In the lab, undoped WS2 (2H, P63/mmc) shows a band gap of 1.4 eV (bulk, indirect). Calculations on Zn on the W site in 2H-tungsten disulphide (1/8 substitution) with rev-vdW-DF2 yield a calculated widest gap near the Fermi level of 0.360 eV and a calculated gap between filled and empty levels of 0.000 eV.